C4H10Te [P1]; DD-r²SCANH; calculated E_g (direct): 4.908 eV
AlIn2P2Sb [No. 164]; DFT (r2SCAN); electronic density of states near the Fermi level (within about 0.2 eV): 0.344 states/eV per atom
SbGaN2 [P-3m1]; optPBE-vdW; average volume per atom: 13.8 Å^3/atom
CuCoTi4 [No. 123], biaxially strained by +1% in the (110) plane; EAM (force field) (remark: doubtful: it relaxed to a cell whose proportions differ from the given one's by over 8%); average volume per atom: 15.7 Å^3/atom
Sc3TlO [Pm-3m]; MACE-MPA-0 (machine-learned potential); G_H: 57.09 GPa; VRH-averaged elastic modulus E: 143.1 GPa; C11: 156.8 GPa; C12: 66.27 GPa; C44: 66.66 GPa; ν_VRH: 0.253
B2 rhodium aluminide [No. 221]; HSEsol; electronic density of states near the Fermi level (within about 0.2 eV): 0.169 states/eV per atom; Fermi velocity averaged over the Fermi surface: 8.351 10⁵ m/s
face-centered cubic metallic rhodium, +1% axial strain in the [110] direction; DFT (r2SCAN); electronic density of states near the Fermi level (within about 0.2 eV): 1.276 states/eV per atom; Fermi velocity averaged over the Fermi surface: 6.248 10⁵ m/s; total energy per atom referenced to zero strain: 1.884 meV/atom; σ_uniaxial (tensile > 0): 4.200 GPa
Ge4Si3 [No. 160]; DFT (r2SCAN); calculated E_g (direct): 0.958 eV
VTa2WC3 [No. 160]; OFR2; electronic density of states near the Fermi level (within about 0.2 eV): 0.424 states/eV per atom
Al2Rh3Pt3 [No. 47]; DFT (r2SCAN); average volume per atom: 14.2 Å^3/atom
Zn2RbBr5 [No. 5]; hybrid DFT (HSE06); D_calc: 3.614 g/cm3; mean nearest-neighbour (NN) spacing: 2.547 Å; lattice parameter a: 12.03 Å; b lattice parameter: 5.840 Å; lattice parameter c: 8.105 Å; ∠(a, c) of the conventional cell: 96.17 deg
Pb4HgSSe4 [No. 160]; M05-2X; calculated E_g (direct): 3.933 eV
CoFeSi [No. 194]; mBEEF; net magnetic moment μ: 1.01 μ_B/atom
TlCsSe [No. 129]; rMS-RPBEl (remark: doubtful); m_e*: 0.46 m0
HgCa4Se5 [No. 166]; DFT (PBEsol); directional harmonic mean hole mass ⟨1/m_h*⟩⁻¹: 0.422 m0
ordered Mg0.4Zn0.6S0.4Te0.6 [No. 160], -3% axial strain in the [1-100] direction; hybrid DFT (HSE06); calculated E_g (direct): 1.477 eV; total energy per atom referenced to zero strain: 4.780 meV/atom; σ_uniaxial (tensile > 0): -1.817 GPa
rock-salt SrO [Fm-3m]; hybrid DFT (HSE06); formation energy: -2.80 eV per atom; vs measured: formation enthalpy = -592 kJ/mol, or -3.068 eV/atom (NaCl type, 298 K)
MnMg4Se4Te [No. 82]; hybrid DFT (HSE06); average volume per atom: 27.6 Å^3/atom
GaMn3Hf2 [No. 166]; DFT (PBEsol); electronic density of states near the Fermi level (within about 0.2 eV): 0.949 states/eV per atom
C5H10N2Te2 [No. 15]; rVV10; directional harmonic mean hole mass ⟨1/m_h*⟩⁻¹: 1.050 m0
Co3GeTe4 [No. 121], spin-paired calculation; optPBE-vdW (remark: doubtful: it includes the strain energy of another functional's geometry); energy relative to the ferromagnetically initialized state: -24.47 meV per Co atom
Al3NiCu2 [P4mm]; r²SCAN-L; electronic density of states near the Fermi level (within about 0.2 eV): 0.183 states/eV per atom
Hf2InYO7 [No. 74]; HISS; calculated E_g (direct): 3.729 eV
GaCd2LiS4 [No. 121]; LAK (remark: doubtful: it includes the strain energy of another functional's geometry); formation energy: -1.11 eV per atom
Al4Ir5W [No. 123]; HSEsol; average volume per atom: 13.3 Å^3/atom
Ir2EuSb2 [No. 139]; SevenNet-l3i5 (machine-learned potential); C44: 14.91 GPa; ν_VRH: 0.411; polycrystalline longitudinal elastic wave velocity v_l: 2.884 km/s; transverse elastic wave velocity in the polycrystal: 1.122 km/s; Debye temperature from elastic wave velocities: 133.3 K
Ti3S4Te2 [No. 164]; sX-LDA; calculated band-gap energy: 0.00 eV
RuSr2BaSb2O6 [No. 156]; hybrid DFT (HSE06); calculated band-gap energy: 0.00 eV
HgPb4Se2Te3 [No. 107]; DFT (r2SCAN); average volume per atom: 32.0 Å^3/atom
AuSnSb [P3m1]; SevenNet-l3i5 (machine-learned potential); G_H: 9.87 GPa; VRH-averaged elastic modulus E: 27.91 GPa; C11: 63.13 GPa; C12: 47.23 GPa; C13: 51.47 GPa; C33: 66.16 GPa
GaIn2As3 [No. 12]; DFT (PBEsol); average As-site bond length (8 nearest neighbors): 3.005 Å
USrCa2O6 [No. 148]; DFT (r2SCAN); static dielectric constant κ: 11.7